Computed values

Within HSE06, the Al–vacancy complex (Al_Zn–V_O) in InGaZnO4 (No. 10) (cations ordered, O site, first shell of 2 Ga + 2 Zn with mean distance 2.03 Å, m_tot = 1 μB at q = +2 and 0 μB at q = +1, metastable (not lowest-energy) state at q = +2) (remark: one charge is never the lowest (negative U); the pair isn't bound at some charges; from an extrapolated curve; such barriers missed their lab check, and real ones can be far lower) is found to have a classical activation energy for electron capture at charge +2, from the CC diagram of 0.02 eV.
Within rev-vdW-DF2//r2SCAN+rVV10, the reaction O-SiHCl2* + H → O-SiHCl* + HCl (ligand's removal by a hydrogen atom; following O-H* + SiHCl3 → O-SiHCl2* + HCl; the grafted Si is bonded to one O of the surface) on α-cristobalite SiO2(101) with 4.9 single silanols per nm² (1.63 nm² cell) (remark: not checked against measurements) is found to have an E_act (adsorbed reactants → TS) of 0.45 eV, a transition-state energy relative to the separated reactants of 0.38 eV, a back-reaction barrier from the surface-bound products of 0.58 eV and an overall energy barrier including desorption (largest rise from any state to a subsequent one) of 0.45 eV.